Computed values

Heusler Ru2HfSn (#225) by BLYP → lattice constant a 6.541 Å
otavite (cadmium(II) carbonate) (#167) by revTPSS → lattice constant a 4.965 Å, lattice constant c 16.410 Å; vs lab value: a = 4.93, c = 16.27 Å (G0_2 (calcite type))
Rb2Zn3(SeO3)4 (#14) by AM05 → lattice constant a 14.170 Å, lattice constant b 7.333 Å, lattice constant c 15.140 Å, cell angle β 95.38 degrees
inyoite (CaB3O3(OH)5·4H2O) by vdW-DF2 → lattice constant a 8.552 Å, lattice constant b 12.300 Å, lattice constant c 10.774 Å, cell angle β 114.41 degrees